ordered Hf0.5Ti0.5O2 (space group No. 113) / r2SCAN meta-GGA / electron self-trapping energy 0.53 eV / electron polaron level below the CBM 1.40 eV / self-trapping energy E_ST of an electron polaron on a metal or metalloid atom 0.53 eV